- tetragonal Ni4Ca2SrBaSi4 (#107): rSCAN (remark: doubtful: it includes the strain energy of another functional's geometry) mixing energy relative to BaCaNi2Si2 and SrCaNi2Si2 in the P4mm structure -1.557 meV per atom